Computed values

DD-RSH-CAM gives V_Se in CsTbZnSe3 (space group No. 63) (8f site at (0, 0.38, 0.56)) (remark: further charges may be stable; 4f levels left out) a transition level above valence band (+2/+1) of 1.76 eV, a transition level below conduction band (+2/+1) of 1.82 eV, a transition level above valence band (+1/0) of 1.85 eV and a transition level below conduction band (+1/0) of 1.73 eV. r²SCAN predicts that the (100) surface of HfZr2FeCu2Al3 (space group Amm2) (ending in HfZr2Fe over Cu2Al3) has a work function of 4.13 eV. r²SCAN gives the LiMgAsO4 (010) surface (space group No. 62) (terminated by a half-occupied layer of Li over O) an outer atoms move out from slab middle (Li) of -0.08 Å. r²SCAN gives the La3Cu (021) surface (space group No. 63) (terminated by La over LaCu) an outer atoms move out from slab middle (La) of -0.67 Å. r²SCAN+rVV10 with HSE06 band edges gives V_Ag in silver tetrachloroaurate (AgAuCl4) (space group No. 15) (in equilibrium with the competing phases the host would decompose into) (remark: further charges may be stable) a formation energy with Fermi level in mid gap of 0.79 eV. r²SCAN gives the BaFe2Al9 (11-20) surface (space group No. 191) (terminated by 2 Al over BaFe2Al3) a work function of 3.64 eV. r²SCAN predicts that the dilute limit of Al doping in Ru2B3 (space group No. 194) (remark: it replaces B; with a chemical potential of -0.36 eV for the replaced atom) has a heat of solution from its element of 1.20 eV. HSE06 gives Cl_O in stannic sulfite (Sn(SO3)2) (space group No. 14) (reduced coordinates (0.09, 0.08, 0.75), position 4e) a transition level above valence band (+1/0) of 2.16 eV, a transition level below conduction band (+1/0) of 2.22 eV, a transition level above valence band (0/-1) of 3.61 eV and a transition level below conduction band (0/-1) of 0.77 eV. r²SCAN with HSE06 band edges predicts that V_O in Bi2O2(SeO4) (space group No. 68) (Wyckoff position 16i (0.16, 0.18, 0.41), chemical potentials set by the decomposition products) (remark: further charges may be stable) has a formation energy with Fermi level in mid gap of 0.23 eV. HSE06 predicts that the C_Ga-Ca_Ga complex in gallium mononitride (GaN) has a transition level above valence band (+1/0) of 0.82 eV and a transition level below conduction band (+1/0) of 2.38 eV. r²SCAN+rVV10 with HSE06 band edges gives S_F in C8H4F3N (space group No. 14) (reduced coordinates (0.2, 0.61, 0.25), position 4e) a unpaired electrons (charge +1) of 0.00, a unpaired electrons (charge 0) of 1 and a unpaired electrons (charge -1) of 0.00. HSE06 predicts that C on N's site next to interstitial O in beta-Si3N4 (space group P63/m) (remark: the host may rearrange around C_N–O_i(-3); shallow levels aren't counted) has a lowest stable charge of -3 e. DD-RSH-CAM predicts that Li_Sr in Sr2NbN3 (space group No. 15) (8f site at (0.24, 0.2, 0.86)) has a transition level above valence band (+3/+2) of 0.25 eV, a transition level below conduction band (+3/+2) of 3.63 eV, a transition level above valence band (0/-1) of 0.95 eV and a transition level below conduction band (0/-1) of 2.93 eV. r²SCAN+rVV10 gives a (001)-oriented surface of palladium ditelluride (PdTe2) (space group No. 64) (terminated by Te over Pd) a work function of 4.70 eV. r²SCAN+rVV10 with HSE06 band edges predicts that P_Se in barium diselenide (BaSe2) (space group No. 15) has a zero phonon line (hole capture at charge -1) of 1.23 eV, a relaxation energy (hole capture at charge -1) of 0.48 eV, a mean phonon energy (hole capture at charge -1) of 20 meV, a lower bound on the Huang Rhys factor (hole capture at charge -1) of 23.4, a classical barrier to nonradiative capture (hole capture at charge -1) of 0.30 eV and an emission peak if radiative (hole capture at charge -1) of 0.75 eV. HSE06 predicts that a (010)-oriented surface of strontium tetrafluoroberyllate (SrBeF4) (space group No. 14) (terminated by SrF over F, from the bulk band edges) has an ionization potential of 8.99 eV. r²SCAN+U predicts that neutral V_O in barium cobalt arsenate (BaCo2(AsO4)2) (space group No. 148) (O-rich growth conditions, 6c site at fractional coordinates (0, 0, 0.35)) has a change of net moment of 0.0 μB. r²SCAN gives the FeSi-type manganese silicide (111) surface (terminated by Mn over 3 Si and, on the other side, terminated by Si over 3 Mn) a mean surface energy of 2.07 J/m² and a mean tensile surface stress averaged over directions of 0.6 N/m. r²SCAN with HSE06 band edges predicts that Li on Mg's site in Cu2MgSiTeSe3 (space group Cm) (in the growth that favours it most) has a formation energy with Fermi level at valence band top (charge 0) of 0.46 eV and a formation energy with Fermi level at valence band top (charge -1) of 0.54 eV. r²SCAN with HSE06 band edges gives Ag_In in silver indium tungsten oxide (AgInW2O8) (space group No. 13) (at the allowed chemical potentials that minimize its formation energy) (remark: further charges may be stable) a formation energy with Fermi level at valence band top (charge -1) of 3.14 eV and a formation energy with Fermi level at valence band top (charge -2) of 4.39 eV. DD-RSH-CAM predicts that Zr_La in La3AlO6 (space group No. 36) (Wyckoff position 8b at (0.19, 0.39, 0.04)) (remark: further charges may be stable) has a transition level above valence band (+1/-1) of 5.94 eV and a transition level below conduction band (+1/-1) of 1.22 eV. r²SCAN with HSE06 band edges gives Bi on Ca's site in CaBi2O4 (space group C2/m) (in the growth that favours it most) (remark: further charges may be stable) a formation energy with Fermi level at valence band top (charge +3) of -3.96 eV, a formation energy with Fermi level at valence band top (charge +2) of -2.72 eV and a formation energy with Fermi level at valence band top (charge +1) of -1.73 eV. r²SCAN gives the BaMnGe (001) surface (space group No. 129) (terminated by Ba over Ge) an outer atoms move out from slab middle (Ba) of 0.04 Å. DD-RSH-CAM gives Sn_i in distrontium stannate (Sr2SnO4) (space group No. 64) (remark: further charges may be stable) a transition level above valence band (+4/+2) of 3.54 eV, a transition level below conduction band (+4/+2) of 2.60 eV, a transition level above valence band (+2/0) of 4.53 eV and a transition level below conduction band (+2/0) of 1.61 eV. HSE06 predicts that the Li_Zn-Na_Zn complex in zinc monoxide (ZnO) (remark: shallow levels aren't counted) has a highest stable charge of -1 e and a lowest stable charge of -2 e. r²SCAN gives the Ni3Cu (100) surface (space group No. 123) (terminated by a half-occupied layer of Ni over NiCu) an outer atoms move out from slab middle (Ni) of -0.15 Å. HSE06 predicts that lanthanum-vacancy-assisted migration of lanthanum-site magnesium in hexagonal lanthanum sesquioxide (charge state -4) (remark: The guest and the vacancy have formal charges of one sign, so they may repel, and be kept together only by the definition) has a migration barrier (within the (0 0 1) plane) of 1.38 eV and a top of the highest hop in which the guest moves of 0.87 eV. HSE06 predicts that the Mg4NiO5 (201) surface (space group No. 12) (terminated by a half-occupied layer of Ni over O, from the bulk band edges) has an ionization potential of 5.69 eV. r²SCAN with HSE06 band edges predicts that N_O in La2SiO4Se (space group No. 57) (reduced coordinates (0.45, 0.23, 0.62), position 8e) has a transition level above valence band (0/-1) of 0.63 eV and a transition level below conduction band (0/-1) of 3.13 eV. HSE06 gives a random solid solution of ZrSe0.75S2.25 (space group No. 11) a theoretical band gap of 1.78 eV. r²SCAN with HSE06 band edges gives Rb2ThF6 (space group No. 189) (remark: only lower bounds) a p type limit above valence band of 0.69 eV and a n type limit below conduction band of 0.21 eV. HSE06 gives the tetragonal silicon(IV) sulfide (112) surface (space group No. 122) (terminated by a half-occupied layer of S over S and Si, from the bulk band edges) an ionization potential of 7.51 eV.